Crystal	Symmetry	System	Method	Remark	Formation energy [eV]
AuCu3	P63/mmc	neutral Cu-on-Au antisite, 24-atom cell, Au-rich	DFT (LDA)	doubtful: it includes the strain energy of another functional's geometry	0.6
Sr-Au-In-Ga compound Sr2Au4InGa3	P-4m2	neutral Sr vacancy (V_{Sr}), 30-atom supercell, referenced to the pure elements	PET-MAD-S 1.6 (machine-learned potential)	-	3.4
Cd5S2Se2Te	P1	neutral interstitial Cu atom (Cu_{i}), 30-atom supercell, referenced to the pure elements	SCAN+rVV10	doubtful: it includes the strain energy of another functional's geometry	1.8
YSeF	Pnma	neutral Se vacancy (V_{Se}), 24-atom supercell, referenced to the pure elements	DFT-PBEsol	-	4.4
Ti2SiAsTe2	-	neutral Si vacancy in a sheet, 24-atom cell, from the pure elements	DFT-HSE06	doubtful: it includes the strain energy of another functional's geometry	0.7
Pb5SSe2Te2	Immm	neutral Se on the Pb site (Se_{Pb}) (next to 2 S and 4 Te), 30-atom supercell, referenced to the pure elements	DFT-PBEsol	doubtful: a reported test of magnetic order or of stability may not show what is said of it	1.4
Mn-Ir-Ga compound Mn3Ir4Ga	Pmmm	neutral interstitial He atom (He_{i}), 32-atom supercell, referenced to the pure elements	DFT-r2SCAN	doubtful: it includes the strain energy of another functional's geometry	5.5
strontium aluminum silicide Sr2Al7Si	P-4m2	neutral Sr self-interstitial (Sr_{i}), 40-atom supercell, referenced to the pure elements	r2SCAN+D4	-	3.9
Ca-Au-Zn compound Ca3Au4Zn7	P-1	neutral Au vacancy (V_{Au}) (5-fold site), 28-atom supercell, referenced to the pure elements	rev-vdW-DF2	doubtful: it includes the strain energy of another functional's geometry	1.8
niobium molybdenum silicide Nb2MoSi2	P4/mbm	neutral interstitial C atom (C_{i}), 30-atom supercell, referenced to the pure elements	DFT-HSE06	doubtful: it includes the strain energy of another functional's geometry	0.9
In2Al3P2As3	Cm	neutral Al-on-P antisite (next to 4 Al), 30-atom cell, from the pure elements	DFT-r2SCAN	-	4.1
Zn-Ga compound Zn7Ga3	P-1	neutral Ga on the Zn site (Ga_{Zn}) (site 3 of 4), 30-atom simulation cell, Zn-rich chemical potentials	DFT-r2SCAN	-	0.0
MgCdZn4O6	Pm	neutral O vacancy (site 5 of 6), 24-atom cell, from the pure elements	MACE-MPA-0+D3(BJ) (machine-learned potential)	-	4.9
Ca2MgZn4Ge3	P-4m2	neutral Ca vacancy, 30-atom cell, from the pure elements	GAM	doubtful: it includes the strain energy of another functional's geometry	1.6
Al7P4Sb3	R3	neutral P on the Sb site (P_{Sb}), 42-atom supercell, referenced to the pure elements	MS-B86bl	doubtful: it includes the strain energy of another functional's geometry	-1.0
lanthanum ruthenium cobalt boride LaRuCoB2	I-4m2	neutral Co on the Ru site (Co_{Ru}), 25-atom supercell, referenced to the pure elements	DFT-HSE06	doubtful: it includes the strain energy of another functional's geometry	0.9
iridium platinum germanide IrPt3Ge4	Pm	neutral Pt vacancy (V_{Pt}) (site 1 of 3), 32-atom supercell, referenced to the pure elements	MACE-MPA-0 (machine-learned potential)	-	1.1
Ta2NbWS8	Pmm2	neutral W-on-Ta antisite (site 1 of 2), 24-atom cell, from the pure elements	optB88-vdW	doubtful: it includes the strain energy of another functional's geometry	0.7
magnesium cadmium oxide MgCdO2	I-42d	neutral O vacancy (V_{O}), 32-atom supercell, referenced to the pure elements	AM05	doubtful: it includes the strain energy of another functional's geometry	3.9
Sc-Cu-Zn compound Sc3Cu2Zn	P-3m1	neutral interstitial O atom (O_{i}), 36-atom supercell, referenced to the pure elements	SOGGA	doubtful: it includes the strain energy of another functional's geometry	-4.3
calcium lanthanum telluride CaLa3Te4	Cmmm	neutral Te vacancy (V_{Te}) (next to 2 Ca and 4 La), 32-atom supercell, referenced to the pure elements	r2SCAN+D4+SOC	doubtful: it includes the strain energy of another functional's geometry	4.6
NbCa5N4F2	Amm2	neutral Ca vacancy (V_{Ca}) (4-fold site), 36-atom supercell, referenced to the pure elements	PET-MAD-S 1.6 (machine-learned potential)	-	0.3
platinum silver sulfide Pt2AgS3	P-3m1	neutral S on the Pt site (S_{Pt}) (6-fold site), 36-atom supercell, referenced to the pure elements	DFT-PBEsol	-	1.5
strontium palladium silicide Sr3Pd3Si	P-1	neutral Pd vacancy (V_{Pd}) (next to 3 Si), 28-atom supercell, referenced to the pure elements	vdW-DF3-opt1	doubtful: it includes the strain energy of another functional's geometry	2.0